| Crystal | Symmetry | Functional | Result |
|---|---|---|---|
| In₃Ga₂Al₂Sb₇ | R3m | PET-OMat-S+D3(BJ) (machine-learned potential) | stiffness matrix element C44 18.54 GPa; ν_VRH 0.296; HV (empirical estimate) 3.173 GPa; polycrystalline longitudinal sound velocity 3.721 km/s; transverse sound velocity vt of the polycrystalline aggregate 2.004 km/s; ΘD (elastic) 210.9 K |
| MoWSi2C4 | P3m1 | PBEsol | ΔHf 0.2 eV atom⁻¹ |
| MgCdHgTe₃ | Cm | LDA | ΔHf -0.4 eV atom⁻¹ |
| In₅Ga₂P₇ | R3m | r²SCAN+D4 | ΔHf -0.4 eV atom⁻¹ |